In3S4 (R-3m, #166) / rev-vdW-DF2 / formation energy per atom -0.63 eV atom⁻¹